Simulation summary

* missing O atom with H added, near the boundary of amorphous HfO2 on amorphous SiO2, 5.5 Å into the a-HfO2 from interface 1: HSE06 hybrid DFT (remark: one site in one model; a metastable level; the passivant doesn't stay bonded at the defect; this method missed its lab check) trap energy E_T − E_V for the +3/+2 transition, with respect to the a-HfO2 valence band 4.00 eV, trap energy E_T − E_V for the +2/+1 transition, with respect to the a-HfO2 valence band 1.87 eV
* missing O atom with H added, near the boundary of amorphous HfO2 on amorphous Al2O3, 0.1 Å into the a-Al2O3 from interface 1: HSE06 hybrid DFT (remark: one site in one model; a metastable level; this method missed its lab check) trap energy E_T − E_V for the 0/-1 transition, with respect to the a-HfO2 valence band 4.55 eV